Within DFT-r2SCAN, CuZn7 (space group P-6m2) is found to have a resistivity times mean free path along worst axis of 12.1 ×10⁻¹⁶ Ω m².

hexagonal Sc2Co3Al (space group P6_3/mmc) was studied in DFT-r2SCAN, where its resistivity times mean free path along worst axis equals 20.9 ×10⁻¹⁶ Ω m² and its spin polarisation of current equals 20 %.

Within DFT-r2SCAN, Zr4PdGa (space group I422) is found to have a resistivity times mean free path along worst axis of 25.1 ×10⁻¹⁶ Ω m².

Within DFT-r2SCAN, orthorhombic MgHf5Pd6 (space group Immm) is found to have a resistivity times mean free path along worst axis of 23.6 ×10⁻¹⁶ Ω m².